Calculated properties

OH-covered amorphous SiO2 (4.1 nm⁻²), etch step (*O)3Si(OH) + HF(g) → (*O)2SiF(OH) + *OH (HF breaking the Si-O back bond), 1.45 nm² cell, Si site starting with 1.59, 1.61, 1.64 and 1.65 Å bonds to O by transition-state theory on ωB97M-V//r2SCAN+rVV10 with a CCSD(T) cluster correction (remark: r2SCAN+rVV10 missed its lab check on barriers; a higher saddle may lie on the way; one patch of a glass that a learned potential made; one site of one small amorphous model; the surface is metastable, as it has a lower form) => log10 of the rate of passing over the activation barrier in s⁻¹ per available site, gas reactant at 1 Torr, 25 °C -12.1, log10 of the rate of passing over the activation barrier in s⁻¹ per available site, gas reactant at 1 Torr, 250 °C -6.0, log10 of the rate of passing over the activation barrier in s⁻¹ per available site, gas reactant at 1 Torr, 600 °C -2.6, log10 of the surface reaction rate constant in s⁻¹ at 25 °C, from the adsorbed state -11.2, log10 of the surface reaction rate constant in s⁻¹ at 250 °C, from the adsorbed state -0.9, log10 of the surface reaction rate constant in s⁻¹ at 600 °C, from the adsorbed state 4.6
nitrided SiO2 on Si0.75Ge0.25(110) strained to Si, Si atom (bonded to 2 O at 1.60 to 1.61 Å and 2 N at 1.69 to 1.73 Å; 0.8 Å into the amorphous SiO2 from the interface) in a stack by hybrid DFT (HSE06) (remark: one small model of the interface) => silicon partial atomic charge (IAO scheme, ground state) 1.67 e
pristine Cu(111), reaction [C6H4N3]* + Ru(EtCp)2 → EtCp* + [C6H4N3]Ru(EtCp)* (Ru(EtCp)2 = bis(ethylcyclopentadienyl)ruthenium) at a full inhibitor layer of benzotriazole (bound by benzotriazole → C6H4N3* + ½ H2; 4.7 per nm²), in-plane cell area 1.48 nm² by rev-vdW-DF2//r2SCAN+rVV10 (remark: not checked against measurements; a surface atom is drawn up, over an unknown barrier; from a constrained structure, not a true saddle) => TS energy relative to separated reactants 5.92 eV, Ea from the adsorbed state 6.45 eV
aqueous-phase Ge–Si bond scission in the SiGe model cluster GeH2(SiH3)-SiH3 by H2O with the assistance of ethylenediamine (EDA), 3 additional explicit water molecules, 1 M etchant, direct pathway without adduct formation by PBE0-D3(BJ)/SMD//B3LYP-D4 (remark: this method missed its lab check; the change with temperature is unreliable; rough, as its top isn't a saddle; ωB97M-V's barriers for Ge and SiGe are far above those from measured etch rates) => base-10 logarithm of the per-bond Eyring rate in s⁻¹ at 80 °C and an etchant concentration of 1 mol L⁻¹ -9.5
gaseous Li(MeCp)⁺, doublet, cation of: (methylcyclopentadienyl)lithium by ωB97X-D3(BJ) => minimum center–ligand bond length r(Li–C) 2.254 angstrom, longest Li–C distance from the central atom to a ligand 2.302 angstrom
Si0.5Ge0.5(100)-(2×1), with one Cl on each dimer atom, etch step (*Ge)(*GeCl)(*Si)SiCl → the surface without it + SiCl2(g) (SiCl2 leaving, with its neighbour's Cl), 1.22 nm² cell by RPBE//r2SCAN+rVV10 (remark: r2SCAN+rVV10 missed its lab check on barriers; a lower path may exist; for the first to leave a perfect terrace; one random arrangement of the alloy; the products lie above the transition state; the saddle covers only part of the step) => reaction barrier 2.80 eV
β-Si3N4(0001) with 6.0 OH/nm² and 6.0 NH/nm², reaction O-H* + MoO2Cl2 → O-MoO2Cl* + HCl at a full inhibitor layer of bis(dimethylamino)dimethylsilane (bound by SiMe2(NMe2)2 + H* → SiC4H12N* + C2H7N; 2.0 per nm²), cell footprint 1.50 nm², gas pressure set to 10 Pa by transition-state theory on optB88-vdW//r2SCAN+rVV10 (remark: not checked against measurements; an unconfirmed saddle; the slab has a lower form; with estimated vibrations) => Arrhenius activation energy Ea with the adsorbed state as initial state, T = 400 °C 1.72 eV, log10 of the first-order rate constant for reaction of the adsorbed species, in s⁻¹, at 400 °C 0.4, decadic logarithm of the reverse reaction rate constant, k in s⁻¹, at 400 °C 7.2, log10 of the reactive uptake coefficient at 400 °C -13.3
Ge in place of one Al atom 4.4 Å below the Al/Ir-terminated IrAl(110) surface by rev-vdW-DF2 => signed vertical distance of Ge above the clean slab's top atoms -4.37 angstrom, off-site displacement of Ge 0.02 angstrom, d_min(Ge–Ir) 2.52 angstrom, d_min(Ge–Al) 3.04 angstrom, atoms-in-molecules (AIM) charge of germanium 0.67 e, greatest distance moved by a host atom 0.06 angstrom
a free-standing (100) film of 6 cation layers cut from non-polar orthorhombic (Pbcn) HfO2, indexed on a 4.9 × 5.7 × 5.2 Å cell, at +3% biaxial strain, bare by r2SCAN+rVV10 (remark: not checked against measurements) => average metal–oxygen bond distance for surface O bonded to 2 cations 1.95 angstrom, average Bader charge on surface O atoms bonded to 2 cations -1.21 e, average metal–oxygen bond distance for surface O bonded to 3 cations 2.08 angstrom, average Bader charge on surface O atoms bonded to 3 cations -1.30 e
the gas-phase dissociative electron attachment e⁻ + SF4Cl → SF4⁻ + Cl by B2GP-PLYP-D3(BJ)//ωB97X-D3(BJ) (remark: not checked against measurements) => thermochemical onset at 0 K -1.52 eV
gas-phase reaction Al(N(CH3)2)2(MeCp) → AlH(N(CH3)2)2 + cyclo[C(CH2)CHCHCHCH] by transition-state theory on r2SCAN-D4//PBE0-D3(BJ) with Lindemann falloff (remark: the same calculation in ωB97M-V missed its lab check on main-group rates; a bond opens before this saddle, over an unknown barrier) => decadic logarithm of the maximum rate coefficient in s⁻¹ at 300 °C in 100 Pa of N2 -4.2
magnesia (MgO), oxygen-site carbon, charge +1, spin 3/2, about Oh symmetry, nucleus: O with 6 Mg at 2.10 to 2.13 Å, 2.96 Å from the atom with the most spin, mean of 12 alike by hybrid DFT (HSE06) => smallest-magnitude principal value of the ¹⁷O hyperfine tensor -1.27 MHz, intermediate-magnitude principal value of the ¹⁷O hyperfine tensor -1.31 MHz, ¹⁷O A-tensor eigenvalue of largest magnitude -8.97 MHz, core-polarisation term of the isotropic ¹⁷O HFCC 1.90 MHz